Task: estimate the HSE06@PBE result for the (11-20) facet of rhombohedral ordered Ge<sub>0.75</sub>Si<sub>0.25</sub> (No. 160) (hydrogen-terminated film, 12.0 Å thick).
Answer: electron affinity 3.3 eV

Q: What does GGA-PBEsol give for the (110) facet of tetragonal Cu<sub>2</sub>Na<sub>3</sub>F<sub>5</sub> (No. 139) (7.1 Å thick)?
A: The electron affinity is 2.7 eV.